Calculated properties

Q: What does DFT-PBEsol give for Sn on the Ru site at the Σ3 (111)[1-10] symmetric tilt grain boundary of CsCl-type RuAl (solute coverage of 1.62 nm⁻²) (remark: not checked against measurements; the solute's site lies off the boundary plane)?
A: The ΔE_seg, most stable site, referenced to the like site in bulk RuAl (negative for binding) is -0.16 eV.

Task: estimate the r²SCAN+rVV10 result for the etch step (*O)TiF3 + H2O(g) → *OH + TiF3(OH)(g) (H2O breaking the last Ti-O back bond; once the site has reacted with 2 HF; Ti in place of the reacting Si atom; the site also has a dative bond to *OH) on α-cristobalite SiO2(101) at a single-silanol coverage of 4.9 groups/nm² (periodic slab with a lateral area of 1.63 nm²) (remark: this method missed its lab check on barriers; a higher saddle may lie on the way; the saddle covers only a later part of the step).
Answer: E(TS) − E(adsorbed reactants) 0.87 eV, transition-state energy relative to the separated reactants 0.25 eV and largest forward energy span between any two states of the reaction profile, including desorption 1.45 eV

Task: estimate the DFT-r2SCAN result for an O atom (of a hydroxyl; neighbours In at 2.10 Å (which has 6 O), In at 2.26 Å (6 O), In at 2.32 Å (5 O); H at 0.975 Å; 0.98 Å from the defect) at two interstitial H from a split H2 (charge 0; as one H on metal and a hydroxyl; the metals nearest to either H are In at 1.9 Å, In at 2.0 Å, In at 2.5 Å, In at 2.6 Å and In at 2.7 Å) in amorphous indium gallium zinc oxide with an atomic ratio of In:Ga:Zn = 10:1:1 (remark: such values missed their lab check; a learned potential made the glass).
Answer: ¹⁷O NMR quadrupolar coupling parameter C_Q -5.47 MHz and quadrupolar asymmetry 0.12

Task: estimate the DFT-HSE06 result for Cd on Ga's site next to Cd on Ga's site in zinc-blende GaP (F-43m) (in its lowest form at each charge) (remark: not checked against measurements).
Answer: minimum eigenvalue of the elastic dipole tensor P(q = -1), electron chemical potential at the VBM (positive for a defect that expands the host) 4.1 eV, median eigenvalue of Pij for q = -1 and EF = Ev (positive = lattice expansion) 12.2 eV and highest elastic dipole principal value for the defect with charge -1, Fermi level at the top of the valence band (expansion positive) 12.7 eV

Q: What does DFT-HSE06 give for Hf(Zn) in ordered ZnSe0.25S0.75 (#215) (chemically ordered alloy, elemental reservoirs (Δμi = 0 for all species)) (remark: a hybrid suits this metal reservoir poorly; not checked against measurements)?
A: The formation energy for EF in the middle of the band gap is 0.09 eV, the lowest-formation-energy charge state at midgap is 2 e, the formation energy E_f of the defect with charge +2 for a Fermi level at the top of the valence band is -2.94 eV, the formation energy E_f of the defect with charge +1 for a Fermi level at the top of the valence band is -0.93 eV and the formation energy E_f of the defect with charge 0 for a Fermi level at the top of the valence band is 1.73 eV.

Q: What does DFT-HSE06 give for polar orthorhombic (Pca21) Hf0.25Zr0.75O2 with Gd on 6.25% of the cation sites and compensating vacancies on 1.56% of the O sites (stress-free, one quasi-random Zr23Hf7Gd2O63 cell) (remark: not checked against measurements)?
A: The cell parameter a is 5.281 angstrom, the b-axis length is 5.071 angstrom and the lattice constant c is 5.110 angstrom.

Q: What does rev-vdW-DF2 give for the reaction Rh(CH2CHCHCH2)Cp(g) + 15/2 H2(g) → Rh(s) + CH2CHCHCH2(g) + 5 CH4(g) (remark: this method missed its lab check, putting depositions too far uphill)?
A: The ZPE-uncorrected reaction energy (electronic energies only) is -6.13 eV, the reaction free energy at 200 °C with each gas at 1 bar is -4.00 eV, the reaction free energy at 300 °C with each gas at 1 bar is -3.80 eV and the reaction free energy at 400 °C with each gas at 1 bar is -3.56 eV.

Task: estimate the r²SCAN molecular dynamics result for the recoil ejection of H from the surface of bare p(2×2) buckled-dimer (100) surface of silicon modified by adding 5.1 hydrogen atoms per square nanometer (outermost H atom with 1 H-Si bond to the surface, 3.707 eV recoil along the outward surface normal, 1.18 nm² cell, 0 K, single trajectory).
Answer: magnetisation integrated within the H's atomic spheres at t = 2.13 fs 0.00 μB, magnetisation integrated within the H's atomic spheres at t = 4.93 fs 0.00 μB, magnetisation integrated within the H's atomic spheres at t = 9.1 fs 0.32 μB and magnetisation integrated within the H's atomic spheres at t = 15.05 fs 0.36 μB